The (1 0 0) surface plane of Nb3B4 [Immm, No. 71] (thickness t = 6.3 Å) was studied in PBEsol, where its surface energy equals 3.6 J/m². A slab model of the (10-10) surface of Sc2Co3Al (around 9 Å in thickness, indices relative to the ordered structure's axes, outermost Co exchanged for Fe) was studied in LDA, where its work function equals 2.9 eV. Within r2SCAN+SOC, a lutetium-on-yttrium substitution (LuY) (7-fold site) in Y4Ir2Pd [R-3m, No. 166] (1/16 substitution) is found to have a density of states within about 0.4 eV of the Fermi level of 0.484 states/eV per atom. Within HISS, BaHf2O5 [C2/m] is found to have a theoretical widest gap near the Fermi level of 5.976 eV and a theoretical gap between filled and empty levels of 5.976 eV. Within B3PW91, BaGe3Se4 [Pm, No. 6] (remark: doubtful: the step to a band edge, which was taken from another method's bands, may not hold here) is found to have a theoretical widest gap near the Fermi level of 1.379 eV and a theoretical gap between filled and empty levels of 1.379 eV. The (1 1 0) surface plane of Ag2O3 [Fdd2, No. 43] (thickness t = 16.2 Å) was studied in r2SCAN, where its electron affinity equals 6.1 eV. Within PBEsol, an aluminum-on-platinum substitution (AlPt) (next to 2 Co and 10 Pt) in CoPt5 [P-62m, No. 189] (1/30 substitution) is found to have a density of states within about 0.4 eV of the Fermi level of 1.336 states/eV per atom, a spin polarisation near the Fermi level of -31.53 % and a largest spin moment on one atom of 2.100 μB. A slab model of the (10-10) surface of Y3PSe2 (slab thickness ca. 14 Å, Miller indices {211} referred to the underlying cubic lattice) was studied in MS-B86bl, where its work function equals 3.2 eV. Sc2LiAgHf2Se8 [Imm2, No. 44] was studied in PBEsol, where its volume equals 24 Å³ per atom. Within r2SCAN+rVV10, a neutral scandium vacancy defect (VSc) (14-fold site) in Sc3P [Pnma, No. 62] (Sc-rich environment, 32 atoms per supercell) is found to have a formation energy of 2.8 eV. Within PBEsol, InGa3Al6As6Sb4 [C2, No. 5] is found to have an energy of mixing from Ga2Al3As3Sb2 and In2Al3As3Sb2 in the I-4m2 structure of 0.644 meV/atom and a hole mass (harmonic mean over directions) of 0.135 m_e. Within PBEsol+SOC, an indium-on-germanium substitution (InGe) in CePd2Ge2 [I4/mmm, No. 139] (25% In doping) is found to have a density of states within about 0.4 eV of the Fermi level of 1.952 states/eV per atom, a net spin moment of the cell of 1.352 μB, a largest spin moment on one atom of 0.620 μB and a largest orbital moment on one atom, in size of 0.661 μB. Within PBEsol, a sodium-on-europium substitution (NaEu) in EuHBr [P4/nmm, No. 129] (12.5% Na doping) is found to have a net spin moment of the cell of 48 μB and a largest spin moment on one atom of 6.654 μB. BaRa3F8 [Pm-3m] was studied in HSE06+BSE, where its refractive index at 589 nm with excitons equals 1.605. Within N12, the (110) surface of VNbO4 [C2/m] (3.7 Å film) is found to have a net magnetic moment of 0.3 μB per atom. Within LDA, a neutral sodium vacancy defect (VNa) (site 2 of 2) in Na2ZnO2 [P21/c, No. 14] (vs. pure elements, 40 atoms/cell) (remark: doubtful: it includes the strain energy of another functional's geometry) is found to have a formation energy of 3.4 eV. Within PBEsol, a lutetium-on-yttrium substitution (LuY) (site 2 of 2) in CaY2ZrO6 [R3, No. 146] (1/8 substitution) is found to have a substitution energy of 0.2 eV. Within PBEsol, BaSbO3 [R-3] is found to have a volume of 15 Å³ per atom. Within r2SCAN, the (11-20) surface of InAuSb2 [P3m1] (6.4 Å film) is found to have a mean distance to the nearest neighbour of 2.683 Å, a distance between the film's outermost nuclei of 5.519 Å and a shortest distance between two atoms of 2.611 Å. Within HSE03, the (110) surface of Ta2S3 [P21/m] (5.7 Å film) is found to have a theoretical band gap of 0.2 eV. Within r2SCAN, the (10-10) surface of ScAl2 [P63/mmc] (13.8 Å film) is found to have a density of states within about 0.2 eV of the Fermi level of 0.650 states/eV per atom. The (11-20) surface plane of MgPtO3 [R3c, No. 161] (thickness t = 5.2 Å) was studied in r2SCAN, where its surface energy equals 1.9 J/m². Within PET-MAD-S 1.6 (machine-learned potential), CdHg2S2Se [Cmc21, No. 36] is found to have a bulk modulus of 53 GPa. A titanium-on-molybdenum substitution (TiMo) (14-fold site) in Mo5Al3 [C2/c, No. 15] (1/20 substitution) was studied in HSE06, where its density of states within about 0.4 eV of the Fermi level equals 0.385 states/eV per atom. BaAg2SnS3Se [P1, No. 1] was studied in PBEsol, where its theoretical band gap equals 0.2 eV. Sc2InN [Cmcm, No. 63] was studied in PBEsol, where its elastic Debye temperature equals 475.0 K. Within OFR2, a titanium-on-niobium substitution (TiNb) in NbNi2 [Fd-3m, No. 227] (1/8 substitution) (remark: doubtful) is found to have a net spin moment of the cell of 9.029 μB and a largest spin moment on one atom of 0.536 μB. Within MACE-MPA-0+D3(BJ) (machine-learned potential), an indium-on-tin substitution (InSn) in Cu2ZnSnSSe3 [P1, No. 1] (1/4 substitution) is found to have a substitution energy of -0.3 eV. Within PBEsol, a slab model of the (110) surface of MgTiCuIn (with a thickness of about 11 Å) is found to have a lattice constant a of 4.272 Å, a lattice constant b of 7.548 Å, a mean distance to the nearest neighbour of 2.656 Å and a height between the outermost atoms of 9.006 Å. Within r2SCAN, the (0 0 1) surface plane of LiRuO3 [Pnma, No. 62] (thickness t = 7.5 Å) is found to have a surface energy of 1.1 J/m². Within HSE06, Fe3Pt [I4/mmm] is found to have a theoretical band gap of 0.0 eV. The (1 1 0) surface plane of TiVRuSn [F-43m, No. 216] (thickness t = 6.7 Å) was studied in PBEsol, where its work function equals 4.4 eV.